Calculated properties

Within r²SCAN, Zn8TeSe7 (space group F-43m) (at 600 K) is found to have a 100 × F_cubic/F_harmonic at classical thermal displacements of 29 and a 4ph percentage of the scattering rate of heat-carrying modes of 25.

Within r²SCAN, HgAl2S4 (space group I-4) (remark: signs depend on the cell's orientation) is found to have an ionic part of the EO coefficient r41 of -2.28 pm/V, an ionic part of the EO coefficient r63 of -2.43 pm/V, an ionic part of the EO coefficient r51 of 0.60 pm/V and an ionic part of the EO coefficient r13 of 0.20 pm/V.